SiBr3I adsorbed on Si-terminated ZrSi2(021) (axes c < a < b) by r2SCAN+rVV10//rev-vdW-DF2 (remark: the same calculation in rev-vdW-DF2 missed its lab check) -> E_ads (negative if bound) -0.67 eV, E_form using HBr, SiH4, HI and H2 gases as references -3.70 eV
the reaction MoH2Cp2* → MoHCp2* + H* on Mo(110) precovered with 11.4 NH per nm², 1.75 nm² cell by RPBE//rev-vdW-DF2 (remark: it binds differently on the clean surface) -> ΔΔE_TS (covered − clean, each vs. gas phase) 5.15 eV